Q: What does PET-OMat-S (machine-learned potential) give for Sc6ZnAl5 (Cmmm)?
A: The formation energy from the elements is -0.45 eV/atom.

Q: What does PBEsol give for Ba3ScAlO6 (Cmcm)?
A: The formation energy from the elements is -3.05 eV/atom.

Task: estimate the SevenNet-l3i5 (machine-learned potential) result for Zr6TiV3Ag2 (Cmcm) (remark: not the ground state).
Answer: formation energy from the elements 0.02 eV/atom

Task: estimate the HSE06 result for In2GaSb3 (C2/m) (C2/m site ordering) (remark: doubtful: it includes the strain energy of another functional's geometry).
Answer: formation energy from the elements 0.03 eV/atom

Q: What does r²SCAN-L give for MgCu2SiS2TeSe (Cc) (remark: doubtful: it includes the strain energy of another functional's geometry)?
A: The formation energy from the elements is -0.47 eV/atom.

Task: estimate the r2SCAN result for Ba2SrTi3O9 (Cm) (remark: doubtful: it includes the strain energy of another functional's geometry).
Answer: formation energy from the elements -3.46 eV/atom

Task: estimate the r²SCAN+rVV10 result for VTe3 (P2_1/m) (remark: doubtful: it includes the strain energy of another functional's geometry).
Answer: formation energy from the elements -0.25 eV/atom

Task: estimate the PET-MAD-S 1.6 (machine-learned potential) result for TaMoW4 (C2/m).
Answer: formation energy from the elements -0.04 eV/atom

Task: estimate the r2SCAN result for CaHfN2 (Imma) (P-1 order).
Answer: formation energy from the elements -1.71 eV/atom

Task: estimate the HSE06 result for Ca4N2HBr (R-3m) (remark: doubtful: it includes the strain energy of another functional's geometry).
Answer: formation energy from the elements -1.15 eV/atom

Q: What does TM give for Pt2NiAl3 (Ibam) (remark: doubtful: it includes the strain energy of another functional's geometry)?
A: The formation energy from the elements is -0.47 eV/atom.

Q: What does LDA give for V2IrNi2Si4 (P3m1)?
A: The formation energy from the elements is -0.27 eV/atom.

Task: estimate the HSE06 result for Pb3MgSnSe5 (R-3m) (R-3m chemical order, 33% hetero-pairs) (remark: doubtful: it includes the strain energy of another functional's geometry).
Answer: formation energy from the elements -0.69 eV/atom

Task: estimate the LDA result for C18H8Se4 (P2_1/c) (remark: doubtful: it includes the strain energy of another functional's geometry).
Answer: formation energy from the elements 0.18 eV/atom

Q: What does PET-OMat-S (machine-learned potential) give for AgCuHgGeTe4 (P1)?
A: The formation energy from the elements is -0.10 eV/atom.

Task: estimate the WC result for HfTaF6 (Fm-3m) (remark: doubtful: a missing or small moment may come from starting with too little spin, or none).
Answer: formation energy from the elements -2.99 eV/atom

Task: estimate the r2SCAN result for Rh4Co5Ni (P-6m2) (remark: doubtful: it includes the strain energy of another functional's geometry).
Answer: formation energy from the elements 0.06 eV/atom

Q: What does PBEsol give for Nb4Sn3 (I4/mmm)?
A: The formation energy from the elements is -0.18 eV/atom.

Task: estimate the PBEsol result for Ag2HgSnSSe3 (Cm).
Answer: formation energy from the elements -0.22 eV/atom

Q: What does PBEsol give for HfNi2Sb (Fm-3m)?
A: The formation energy from the elements is -0.42 eV/atom.

Q: What does r²SCAN+D3(BJ) give for ZrTi2SnTe8 (P2)?
A: The formation energy from the elements is -0.68 eV/atom.

Task: estimate the PET-OMat-S (machine-learned potential) result for BaSrPb (P4/nmm).
Answer: formation energy from the elements -0.53 eV/atom

Task: estimate the PBEsol result for Zr2Se3 (R-3).
Answer: formation energy from the elements -1.41 eV/atom

Q: What does PBEsol give for SrNiP6 (C2/m)?
A: The formation energy from the elements is -0.38 eV/atom.

Task: estimate the mBEEF result for HfInS2 (R-3m).
Answer: formation energy from the elements -1.22 eV/atom

Task: estimate the AM05 result for La3RhSe2 (I4/mmm) (remark: doubtful: it includes the strain energy of another functional's geometry).
Answer: formation energy from the elements -1.46 eV/atom

Q: What does r2SCAN give for CrV2S4 (P-1) (remark: doubtful: it includes the strain energy of another functional's geometry)?
A: The formation energy from the elements is -1.13 eV/atom.

Q: What does MACE-MPA-0+D3(BJ) (machine-learned potential) give for MgHgCd2Te4 (R3m)?
A: The formation energy from the elements is -0.40 eV/atom.

In the lab, MgS (cubic, Fm-3m) shows a formation enthalpy of -345.6 kJ/mol, or -1.791 eV/atom (298 K).
Q: What does vdW-DF-cx give for MgS (P63mc) (started as P63mc) (remark: doubtful: it includes the strain energy of another functional's geometry)?
A: The formation energy from the elements is -1.54 eV/atom.

Task: estimate the AM05 result for Sn4Zn4Se7Te (P3m1) (remark: doubtful: it includes the strain energy of another functional's geometry).
Answer: formation energy from the elements -0.39 eV/atom

Q: What does r2SCAN give for Ga5AlN4As2 (Cm)?
A: The formation energy from the elements is -0.46 eV/atom.

Q: What does PET-OMAD-S (machine-learned potential) give for Cd4Sb2Se (I4/mmm)?
A: The formation energy from the elements is 0.16 eV/atom.